Computed values

Within optB86b-vdW, the (11-20) surface of HgSbP [P3m1] (9.6 Å film) is found to have an ionisation energy of 4.34 eV.
A sheet of CaSn2S5 [Pmmn] (1 layer) was studied in HISS, where its ionisation energy equals 7.40 eV.
The (100) surface of Ga₂Ag₂SSe₃ [C2] (film thickness 16.3 Å) was studied in DFT-HSE06, where its ionisation energy equals 6.75 eV.
The (100) surface of Bi₂SSe₂ [Pnma] (film thickness 11.5 Å) was studied in DFT-HSE06, where its ionisation energy equals 5.79 eV.